First-principles data

formula  space group  theory  remark  mixing energy relative to Ag2In2Se3Te and Na2In2Se3Te in the C2 structure [meV atom⁻¹]
triclinic AgIn2NaSe3Te  P1  SevenNet-l3i5 (machine-learned potential)  doubtful: the cell and its end members may not have kept one structure  9.086